Computed values

We ran r²SCAN on niobium arsenide (Cmcm, #63) and found that its second-order elastic constant C11 is 270 GPa, its second-order elastic constant C12 is 99.1 GPa, its second-order elastic constant C13 is 114 GPa, its second-order elastic constant C22 is 310 GPa, its second-order elastic constant C23 is 85.8 GPa and its second-order elastic constant C33 is 325 GPa.
We ran r²SCAN+U on Ca1 O6 Sb1 W1 (C2/c, #15) and found that its second-order elastic constant C44 is 40.2 GPa, its second-order elastic constant C55 is 43.1 GPa, its second-order elastic constant C66 is 70.0 GPa, its second-order elastic constant C15 is -16.2 GPa, its second-order elastic constant C25 is 12.0 GPa and its second-order elastic constant C35 is 1.7 GPa.
When Mo1 N1 Zr1 (P4/nmm, #129) is calculated with r²SCAN, the second-order elastic constant C11 is 475 GPa, the second-order elastic constant C12 is 144 GPa, the second-order elastic constant C13 is 155 GPa, the second-order elastic constant C33 is 455 GPa, the second-order elastic constant C44 is 118 GPa and the second-order elastic constant C66 is 185 GPa.
When Fe1 Mg1 O6 Te1 (P312, #149) is calculated with r²SCAN+U, the second-order elastic constant C11 is 261 GPa, the second-order elastic constant C12 is 131 GPa, the second-order elastic constant C13 is 58.5 GPa, the second-order elastic constant C33 is 155 GPa, the second-order elastic constant C44 is 50.6 GPa and the second-order elastic constant C15 is 5.2 GPa.